Q: What does r²SCAN+rVV10 give for C10H13N2O7Re (P-1)?
A: The energy of formation is -0.57 eV/atom.

Task: estimate the r²SCAN result for Mg2AgAl (Cmcm).
Answer: wavelength (dip in reflectance) 700 nm and reflectance (dip in reflectance) 74 %

Task: estimate the r²SCAN result for La2Mg12Ag7 (P-6) (remark: metallic, and in good metals electrons carry most of the heat).
Answer: bulk over shear modulus 3.94, longitudinal sound speed 3.90 km/s, transverse sound speed 1.70 km/s, mean sound speed 1.92 km/s, Debye temperature 203 K and minimum lattice thermal conductivity 0.51 W/(m K)

Task: estimate the r²SCAN result for Ti$_2$W$_2$C$_3$ (C2/m).
Answer: energy of formation -0.58 eV/atom

Task: estimate the r²SCAN result for SrGaSi (P$\bar{6}$m2).
Answer: reflectance (450 nm) 46 %, reflectance (550 nm) 37 %, reflectance (633 nm) 30 % and reflectance (650 nm) 31 %

Task: estimate the r²SCAN result for RbAgBe$_2$F$_6$ (C2/c).
Answer: mean Bader basin volume (Rb) 23.3 Å³, mean Bader basin volume (Ag) 19.0 Å³, mean Bader basin volume (Be) 1.3 Å³ and mean Bader basin volume (F) 15.1 Å³

Task: estimate the r²SCAN+U+rVV10 result for Fe$_2$TcCl$_8$ (C2/m).
Answer: volume 25.1 Å³/atom

Q: What does r²SCAN+U give for Tutton salt Cs$_2$Fe(SO$_4$)$_2$·6H$_2$O?
A: The site moments (Fe) is 3.50 μB.

Q: What does r²SCAN+rVV10 give for AuOsBr$_6$ (C2/m)?
A: The distance to the next valence band of its spin is 0.00 eV.

Q: What does r²SCAN give for SrCa2Ga2 (P4/mbm)?
A: The interband ε2 (0.5 eV) is 44, the interband ε2 (0.75 eV) is 24, the interband ε2 (1 eV) is 21, the interband ε2 (1.25 eV) is 18, the interband ε2 (1.5 eV) is 19 and the interband ε2 (2 eV) is 21.

Task: estimate the r²SCAN result for La$_5$Pt$_6$ (Cmmm).
Answer: electrons per atom (filled shells, La 5d) 2.0, band centre from the Fermi level (filled shells, La 5d) -2.83 eV, electrons per atom (filled shells, La 4f) 0.2, band centre from the Fermi level (filled shells, La 4f) -2.45 eV, electrons per atom (filled shells, Pt 5d) 9.0 and band centre from the Fermi level (filled shells, Pt 5d) -3.27 eV

Task: estimate the HSE result for Ba$_2$TaO$_3$N (Cmcm).
Answer: calculated least direct gap 1.98 eV, calculated band gap with spin-orbit coupling 1.96 eV and calculated least direct gap with spin-orbit coupling 1.96 eV

Task: estimate the r²SCAN+rVV10 shifted to the HSE06 gap result for potassium yttrium uranium selenide (K4Y3USe8) (#166).
Answer: calculated onset above band gap 0.00 eV, onset of direct absorption at 10 per μm 2.32 eV, direct absorption at 589 nm 3.7 per μm and efficiency of an ideal solar cell 0.5 μm thick by direct absorption 32.0 %

Task: estimate the r²SCAN result for CuNi$_2$Se$_4$ (Cmmm).
Answer: volume 18.2 Å³/atom

Task: estimate the r²SCAN result for trirutile magnesium bismuthate.
Answer: hydrostatic bulk modulus 139 GPa

Q: What does r²SCAN give for the 121Sb Mössbauer spectrum of Ni2Mn3Sb(PO4)6 (P1)?
A: The isomer shift against InSb (Sb) is 9.45 mm/s, the quadrupole coupling (Sb) is 0.97 mm/s, the field gradient Vzz (Sb) is 2.22 ×10²¹ V/m² and the field gradient's asymmetry (Sb) is 0.98.